Computed values

Within DFT-r2SCAN, Pb<sub>3</sub>ZnLa<sub>5</sub> (P6<sub>3</sub>/mcm) is found to have a Zn-site V<sub>zz</sub> of -3.57 ×10²¹ V/m², a quadrupole asymmetry parameter for zinc of 0.00, an absolute value of eQV_zz/h at the zinc nucleus of 10.5 MHz, a highest zero-field quadrupole resonance frequency of the Zn nuclei of 3.16 MHz, a Pb-site V<sub>zz</sub> of -15.3 ×10²¹ V/m² and a quadrupole asymmetry parameter for lead of 0.75.